Computed values

Fe-Ga compound Fe7Ga [P4/mmm, no. 123], elements: metals
functional: DFT (r2SCAN)
minimum site-exchange energy of two unlike atoms: -0.09 eV